Ti at the Σ13 symmetric tilt grain boundary of bcc Mo with boundary plane (510) and tilt axis [001], substituting for Mo 1.6 Å from the boundary plane, one solute atom per 0.76 nm² / r2SCAN (remark: this method missed its lab check) / impurity segregation energy with respect to the substitutional position in bulk Mo (negative = attractive) 0.11 eV